First-principles data

LaNiSi (I41md), -4.5% biaxial strain in the (001) plane by r2SCAN meta-GGA → average volume per atom 20 Å³/atom
trigonal cadmium mercury sulfide Cd₃HgS₄ (No. 156) by DFT (PBEsol) → average volume per atom 25 Å³/atom
orthorhombic indium sodium oxide In₃Na₅O₄ (No. 25), under uniaxial strain of +1% in the [010] direction, other dimensions fixed by revPBE (remark: doubtful) → density of states N(E) averaged over approximately EF ± 0.4 eV 0.125 states/eV per atom
tetragonal HfBa₂Si₂O₈ (No. 100) by DFT-LDA → formation energy -3.4 eV/atom
trigonal indium aluminum nitride InAl₂N₃ (No. 156), under biaxial strain of -4.5% in the (0001) plane by DFT (PBEsol) (remark: doubtful) → static εr 10
MoSnSe4, sheet by HSE03 → calculated VBM–CBM gap 0.0 eV
Cs4LiFeBr8 (P4/mmm) by DFT (PBEsol) → formation energy -1.4 eV/atom
trigonal rubidium nickel rhenium oxide RbNiRe₂O₈ (No. 147) by r2SCAN meta-GGA → magnetic moment 0.1 μ_B/atom